We ran SOGGA on a (1 0 1)-oriented NbAu₂Zn₃ surface (P4/mmm, No. 123) (11.1 Å film) (remark: doubtful: it includes the strain energy of another functional's geometry) and found that its surface energy is 1.64 J/m².